Computed values

When PtSi (F-43m) is calculated with LDA (VWN) (remark: doubtful: it includes the strain energy of another functional's geometry), the relative energy vs. the Pnma polymorph is 370.7 meV atom⁻¹.
When CaF2 (Fm-3m) is calculated with r2SCAN (remark: doubtful: it includes the strain energy of another functional's geometry), the relative energy vs. the Pnma polymorph is -38.30 meV atom⁻¹.
We ran PBE on NiSi (No. 194) (remark: doubtful: it includes the strain energy of another functional's geometry) and found that its relative energy vs. the Pnma polymorph is 480.1 meV atom⁻¹.
When HfSi (No. 221) is calculated with MACE-MPA-0 (machine-learned potential), the relative energy vs. the Pnma polymorph is 521.3 meV atom⁻¹.
We ran r2SCAN on SnS (No. 194) (remark: doubtful: it includes the strain energy of another functional's geometry) and found that its relative energy vs. the Pnma polymorph is 176.8 meV atom⁻¹.
We ran PBE+D4 on Mg<sub>2</sub>SiO<sub>4</sub> (No. 164) (initialized in the P-3m1 phase) (remark: doubtful: it includes the strain energy of another functional's geometry) and found that its relative energy vs. the Pnma polymorph is 63.89 meV atom⁻¹.
We ran PBE on cubic BiF<sub>3</sub> and found that its relative energy vs. the Pnma polymorph is 266.4 meV atom⁻¹.
We ran r2SCAN on BaI<sub>2</sub> (No. 164) (remark: doubtful: it includes the strain energy of another functional's geometry) and found that its relative energy vs. the Pnma polymorph is 63.83 meV atom⁻¹.
We ran PET-OMat-S (machine-learned potential) on TiSi (Cmmm) (started as Cmmm) and found that its relative energy vs. the Pnma polymorph is 230.1 meV atom⁻¹.
When perovskite NaSbO<sub>3</sub> (No. 62) (orthorhombic Pna2_1 symmetry before relaxation) is calculated with PBEsol, the relative energy vs. the Pnma polymorph is 0.00 meV atom⁻¹.
We ran PET-OMat-S (machine-learned potential) on BaSi<sub>2</sub> (No. 191) and found that its relative energy vs. the Pnma polymorph is 15.74 meV atom⁻¹.
We ran rev-vdW-DF2 on rock-salt GeS (Fm-3m) and found that its relative energy vs. the Pnma polymorph is 42.85 meV atom⁻¹.
When cubic SrZrO<sub>3</sub> is calculated with vdW-DF-C09, the relative energy vs. the Pnma polymorph is 50.48 meV atom⁻¹.
When rutile TiO<sub>2</sub> (No. 136) is calculated with PBE, the relative energy vs. the Pnma polymorph is 19.71 meV atom⁻¹.
We ran revTPSS on WC-type ZrTe and found that its relative energy vs. the Pnma polymorph is -43.07 meV atom⁻¹.
When K2NiF4-type Ca<sub>2</sub>SiO<sub>4</sub> is calculated with r2SCAN, the relative energy vs. the Pnma polymorph is 149.6 meV atom⁻¹.